DFT results

PBEsol run on Zr2AlC MAX phase, substitutional Cl impurity at the C site, 1 in 8 (remark: doubtful) finished: substitution energy = 0.60 eV
PBE run on YScN2 in P4/nmm, (100) surface, 8.4 Å film finished: surface energy = 2.29 J/m²
PBE run on Ba2MnO3 in C2/c (remark: not the ground state; doubtful) finished: hole mass (harmonic mean over directions) = 3.828 m_e
SevenNet-0 (machine-learned potential) run on Y3Sc2GaN6 in P3m1, neutral Sc-on-Y antisite (site 3 of 3), 36-atom cell, from the pure elements finished: defect formation energy = -0.55 eV
PBE run on MgCdS2 in P3m1 finished: volume = 24.6 Å³ per atom
optB88-vdW run on orthorhombic RuVO4(1 0 0) in Cmmm, 6.5 Å film (remark: doubtful: it includes the strain energy of another functional's geometry) finished: surface energy = 1.30 J/m²
LDA run on monoclinic Li3Mo2AlO6(1 0 0) in C2/m, 4.5 Å film finished: mean distance to the nearest neighbour = 1.880 Å, distance between the film's outermost nuclei = 3.033 Å, shortest distance between two atoms = 1.800 Å
PBEsol run on Al2O3 in R3m, (11-20) surface, 6.0 Å film finished: mean distance to the nearest neighbour = 1.782 Å, distance between the film's outermost nuclei = 4.955 Å, shortest distance between two atoms = 1.695 Å